[rev-vdW-DF2] single Re adatom on hydroxylated monoclinic HfO2(-111), with 2.3 terminal OH and 2.3 bridging OH per nm², surface reaction allowed (remark: the same calculation in r2SCAN+rVV10 missed its lab check; may include a change of the surface itself; it reacts with the surface, and a lower structure may well be missing): binding energy against the free atom (positive if bound) = 2.24 eV
[r2SCAN+rVV10] single adatom of Pd on a one-layer-thick MoSe2 sheet, unreacted with the surface (remark: this method missed its lab check): binding energy against the free atom (positive if bound) = 2.48 eV
[RPBE] a single Sb adatom on Ru(0001), with a quarter layer of O in hcp hollows (2×2), unreacted with the surface (remark: the same calculation in r2SCAN+rVV10 missed its lab check): binding energy against the free atom (positive if bound) = 3.32 eV
[DFT (PBEsol)] single Co adatom on Si(100)-(2×1), with one OH and one H on each dimer, and every OH on the same side of the row, surface reaction allowed (remark: the same calculation in r2SCAN+rVV10 missed its lab check; an atom lies within the surface; it reacts with the surface, and a lower structure may well be missing): binding energy against the free atom (positive if bound) = 5.16 eV
[HSE06+D3(BJ)//r2SCAN+rVV10] a single Re adatom on α-cristobalite SiO2(101) with 2.4 OSiMe3 and 2.4 OH per nm², unreacted with the surface (remark: the same calculation in r2SCAN+rVV10 missed its lab check; an atom lies within the surface; rests on an intact structure that is metastable against reacting with the surface): binding energy against the free atom (positive if bound) = 0.57 eV
[rev-vdW-DF2] a single Mg adatom on monolayer 1T-PtSe2, unreacted with the surface (remark: the same calculation in r2SCAN+rVV10 missed its lab check): binding energy against the free atom (positive if bound) = 0.81 eV